First-principles data

Li2CaNpCl8 in P-1 / r2SCAN+rVV10 / formation energy from the elements -2.29 eV atom⁻¹
BaSrZnGe in F-43m / r2SCAN meta-GGA / position of the reflectivity dip 610 nm / R_min at the reflectivity dip 52 %
FrNbRaS₄ in P2₁/m / r2SCAN+rVV10 / 4d-projected electron count per Nb site in the occupied bands 3.9 / 3p-projected electron count per S site in the occupied bands 4.8 / occupied S 3p band center relative to the valence band maximum -1.54 eV
Cs2Li2PaTe4 in C2/m / r2SCAN+rVV10 / formation energy from the elements -1.29 eV atom⁻¹